Calculated properties

- a free-standing (111) film of 5 cation layers cut from monoclinic (P21/c) ZrO2, with 1 H2O taken up on each face per 49 Å² cell: LDA on r2SCAN+rVV10 geometries (remark: not checked against measurements; sensitive to the arrangement of H) magnitude of the vacuum-level offset between the two faces 0.00 eV
- vacuum-separated HfO2 (110) slab containing 6 cation planes and constructed from the tetragonal structure (space group P42/nmc), top and bottom surfaces each with 1 HF added per 26 Å², Miller indices of the 3.6 × 3.6 × 5.2 Å cell: PBEsol on r2SCAN+rVV10 geometries (remark: not checked against measurements; it may have no barrier to the lower form; sensitive to the arrangement of H; only metastable) magnitude of the vacuum-level offset between the two faces 0.02 eV